Simulation summary

* TiRh6Ga (P4/mmm): r2SCAN lightness in the CIE L*a*b* color space 85, CIELAB a* 2, color parameter b* 0.00, chroma C* 2
* GaRhAg₂ (No. 123): r2SCAN lightness in the CIE L*a*b* color space 75, CIELAB a* 4, color parameter b* 1, chroma C* 5
* Zr3Pd2PtZn3 (P-62m): r2SCAN lightness in the CIE L*a*b* color space 80, CIELAB a* -3, color parameter b* 6, chroma C* 6
* ZnPt₄Pd₃ (No. 12): r2SCAN lightness in the CIE L*a*b* color space 87, CIELAB a* 0.00, color parameter b* 5, chroma C* 5
* Bi₈Pd₃Sr₄ (No. 115): r2SCAN+rVV10 lightness in the CIE L*a*b* color space 81, CIELAB a* -3, color parameter b* 23, chroma C* 23
* Fe₄TaY (No. 216): r2SCAN lightness in the CIE L*a*b* color space 81, CIELAB a* 2, color parameter b* 2, chroma C* 3
* Bi₂In₂Ba₂As (No. 12): r2SCAN+rVV10 lightness in the CIE L*a*b* color space 74, CIELAB a* 4, color parameter b* -1, chroma C* 4
* SnHfMg₂ (No. 123): r2SCAN lightness in the CIE L*a*b* color space 76, CIELAB a* 1, color parameter b* 1, chroma C* 1
* Pt₂Pd₃Y (No. 166): r2SCAN lightness in the CIE L*a*b* color space 76, CIELAB a* 4, color parameter b* 11, chroma C* 11
* GaZn₃Pd₄Sr₂ (No. 115): r2SCAN lightness in the CIE L*a*b* color space 85, CIELAB a* -2, color parameter b* 11, chroma C* 11
* Pt₂Ca₃Sb₃ (No. 63): r2SCAN lightness in the CIE L*a*b* color space 71, CIELAB a* 4, color parameter b* -5, chroma C* 6
* Zr₂Sc₃N₄ (No. 12): r2SCAN lightness in the CIE L*a*b* color space 74, CIELAB a* -6, color parameter b* 13, chroma C* 14
* HfAu8 (I4/mmm): r2SCAN lightness in the CIE L*a*b* color space 76, CIELAB a* 12, color parameter b* 8, chroma C* 15
* AlIr₂Sr₂ (No. 71): r2SCAN lightness in the CIE L*a*b* color space 73, CIELAB a* 2, color parameter b* 6, chroma C* 6
* AlZn₆ (No. 125): r2SCAN lightness in the CIE L*a*b* color space 96, CIELAB a* 0.00, color parameter b* -1, chroma C* 1
* La3Bi2Se (Immm): r2SCAN+rVV10 lightness in the CIE L*a*b* color space 65, CIELAB a* 1, color parameter b* -2, chroma C* 3